Calculated properties

| Compound | Symmetry | Functional | Result |
|---|---|---|---|
| CaMn3Br8 | R-3m | r²SCAN+U+rVV10 | conduction-band effective mass 2.10 m_0 |
| ThCr2Si2-type SrCo2Si2 | I4/mmm | DFT-r2SCAN | free-carrier plasma frequency 3.72 eV; √⟨v_F²⟩ 5.29 ×10⁵ m/s; ρ_0λ product 19.6 ×10⁻¹⁶ Ω m²; ω_p,min 3.37 eV; maximum plasma frequency 4.33 eV; ρλ product along the best axis 17.1 ×10⁻¹⁶ Ω m² |